Computed values

Task: estimate the DFT-LDA result for the (101̄0) surface of Re₃Co (P6₃/mmc) (9.2 Å thick layer).
Answer: surface energy 3.76 J/m²

Task: estimate the DFT (PBE) result for the (010) surface of TaW (Cmmm) (4.6 Å thick layer).
Answer: surface energy 2.75 J/m²

Task: estimate the r2SCAN meta-GGA result for the (101) surface of KFe₂As₂ (I4/mmm) (3.6 Å thick layer) (remark: doubtful: it includes the strain energy of another functional's geometry).
Answer: surface energy 0.74 J/m²

Task: estimate the PBE+D3(BJ) result for the (110) surface of zinc-blende GaAs (F-43m) (18.3 Å film) (remark: doubtful: it includes the strain energy of another functional's geometry).
Answer: surface energy 0.80 J/m²
In the lab, it shows a surface energy of 0.86 J/m² (zinc-blende, (110) face).

Q: What does PW91 give for the (101̄1) surface of titanium(IV) oxide (P6₂22) (7.8 Å thick layer) (remark: doubtful: it includes the strain energy of another functional's geometry)?
A: The surface energy is 0.32 J/m².
In the lab, TiO2 (rutile, P42/mnm) shows a mean surface energy of 2.2 J/m² (anhydrous surface).

Task: estimate the DFT (PBE) result for the (001) surface of tritantalum pentanitride (Cmcm) (10.3 Å thick layer).
Answer: surface energy 1.60 J/m²

Q: What does PET-MAD-S 1.6 (machine-learned potential) give for the (101̄0) surface of α-ditantalum carbide (P3̄m1) (5.4 Å thick layer)?
A: The surface energy is 3.74 J/m².

Q: What does DFT (PBE) give for the (110) surface of ordered Hf₀.₅Ti₀.₅Si (Pmc2₁) (9.0 Å thick layer)?
A: The surface energy is 2.06 J/m².

Q: What does DFT-LDA give for the (110) surface of cubic gallium mononitride (9.7 Å thick layer) (remark: doubtful: it includes the strain energy of another functional's geometry)?
A: The surface energy is 2.07 J/m².

Task: estimate the PET-OMat-S (machine-learned potential) result for the (10-10) surface of BaTl2 (P63/mmc) (18.2 Å film).
Answer: surface energy 0.59 J/m²

Task: estimate the PET-OMat-S (machine-learned potential) result for the (112̄0) surface of ordered Hg₀.₅Zn₀.₅S (P3m1) (7.9 Å thick layer).
Answer: surface energy 0.17 J/m²

Q: What does PBE+D3 give for the (101̄1) surface of tetratin triphosphide (R3̄m) (6.9 Å thick layer)?
A: The surface energy is 0.69 J/m².

Task: estimate the DFT (PBE) result for the (001) surface of rutile VO2 (P42/mnm) (7.1 Å film).
Answer: surface energy 1.22 J/m²

Task: estimate the DFT (PBEsol) result for the (112̄0) surface of zinc germanium dinitride (R3m) (4.8 Å thick layer) (remark: doubtful: it includes the strain energy of another functional's geometry).
Answer: surface energy 1.45 J/m²

Q: What does PET-OMat-S (machine-learned potential) give for the (110) surface of ordered Ta₀.₂₅Nb₀.₇₅ (Fm3̄m) (9.4 Å thick layer)?
A: The surface energy is 2.04 J/m².

Q: What does DFT (PBE) give for the (112̄0) surface of IrAl₃ (P6₃/mmc) (10.7 Å thick layer)?
A: The surface energy is 1.20 J/m².